Task: estimate the DFT (r2SCAN) result for wolframite-type scandium orthotantalate in P2/c.
Answer: average nearest-neighbor distance around Sc (CN = 8) 2.397 Å